Al-site Pt in w-AlN (charge 0, spin 3/2, about C3v symmetry, nucleus: Pt with 4 N at 2.09 to 2.10 Å, part of the defect and with the most spin) was studied in PBEsol on HSE06 geometries (remark: transition-metal guests' couplings missed their lab check; much of the isotropic part may be the PAW potential's error; the orbital term is left out, and may be large), where its isotropic ¹⁹⁵Pt hyperfine coupling a equals -567 MHz.